First-principles data

With DFT (PBEsol), we obtain for monoclinic HfTiZr2Ni2Si6 (space group #8) an electronic density of states near the Fermi level (within about 0.4 eV) of 0.617 states/eV per atom and an excess enthalpy over a mechanical mixture of Amm2 TiZrNiSi3 and Amm2 HfZrNiSi3 of 13.15 meV per atom. With r2SCAN+SOC, we obtain for Mg-site Ca (4-fold site) in beta′-Mg9Si5 (1 in 18) an electronic density of states near the Fermi level (within about 0.4 eV) of 0.067 states/eV per atom. Calculations on hexagonal MnO (space group #189) with r2SCAN meta-GGA yield an electronic density of states near the Fermi level (within about 0.4 eV) of 0.368 states/eV per atom and a maximum site-projected spin moment of 4.320 μB. Measurements on MnO (Fm-3m) find an ordered moment of 4.79 μB (for Mn). Calculations on Cu-site Mo (site 1 of 2) in permingeatite (Cu3SbSe4) (16.7% Mo) with HSE06 hybrid DFT yield an electronic density of states near the Fermi level (within about 0.4 eV) of 0.140 states/eV per atom, a DOS spin polarization near E_F of 40.26 %, a net spin magnetization integrated over the cell of 1.018 μB and a maximum site-projected spin moment of 0.988 μB. With HSE12s, we obtain for rhombohedral Ag5Cu4 (space group #146) an electronic density of states near the Fermi level (within about 0.4 eV) of 0.236 states/eV per atom. With DFT (PBEsol), we obtain for Sn-site vanadium (6-fold site) in hexagonal Pt2Sn3 (space group #194) (5.56% V) an electronic density of states near the Fermi level (within about 0.4 eV) of 0.395 states/eV per atom, a DOS spin polarization near E_F of 14.86 %, a net spin magnetization integrated over the cell of 2.05 μB and a maximum site-projected spin moment of 2.138 μB. Calculations on rhombohedral Ti3Mo3Ru7 (space group #160) with DFT-LDA yield an electronic density of states near the Fermi level (within about 0.4 eV) of 1.240 states/eV per atom. Calculations on Sn substituting for Al in Au8Ag3Al2 (space group Cmmm) (1 in 4) with DFT (PBEsol) yield an electronic density of states near the Fermi level (within about 0.4 eV) of 0.324 states/eV per atom. Calculations on a neutral Ti vacancy (site 2 of 2) in ZrTi4NbN6 (space group P2/m) (24-atom cell) with rSCAN yield an electronic density of states near the Fermi level (within about 0.4 eV) of 0.349 states/eV per atom. Calculations on rhombohedral MnFe2Pd3Ni3 (space group #155) with r2SCAN+rVV10 yield an electronic density of states near the Fermi level (within about 0.4 eV) of 0.658 states/eV per atom, a DOS spin polarization near E_F of -57.35 % and a maximum site-projected spin moment of 3.919 μB. With DFT-LDA, we obtain for Y3NpH8 (space group Pm-3m) (remark: not the ground state) an electronic density of states near the Fermi level (within about 0.4 eV) of 0.631 states/eV per atom, a DOS spin polarization near E_F of 59.90 %, a polycrystalline shear modulus in the Voigt-Reuss-Hill approximation of 50.13 GPa, an isotropic Young's modulus in the Voigt–Reuss–Hill (VRH) scheme of 127.3 GPa, a maximum site-projected spin moment of 2.917 μB and an excess enthalpy over a mechanical mixture of Fm-3m NpH2 and Fm-3m YH2 of 6.880 meV per atom. Calculations on a neutral missing Fe atom (site 1 of 3) in tetragonal Fe3Co (space group #129) (32-atom cell) with DFT (PBEsol) yield an electronic density of states near the Fermi level (within about 0.4 eV) of 0.792 states/eV per atom, a DOS spin polarization near E_F of -12.52 %, a net spin magnetization integrated over the cell of 71.11 μB and a maximum site-projected spin moment of 2.666 μB. With r2SCAN meta-GGA, we obtain for Sn-site Al (site 1 of 2) in monoclinic SnGe4 (space group #8) (1 in 6) an electronic density of states near the Fermi level (within about 0.4 eV) of 0.136 states/eV per atom. With DFT (PBEsol), we obtain for In-site Sn in cubic ScIr2In (space group #225) (1 in 8) an electronic density of states near the Fermi level (within about 0.4 eV) of 0.463 states/eV per atom. Calculations on a neutral F vacancy in PtAgF6 (space group R-3) (32-atom cell) with DFT (PBEsol) yield an electronic density of states near the Fermi level (within about 0.4 eV) of 0.709 states/eV per atom. With SOGGA11, we obtain for Sn-site Pb in trigonal Nb6FeSn2 (space group #157) (1 in 6) an electronic density of states near the Fermi level (within about 0.4 eV) of 0.816 states/eV per atom.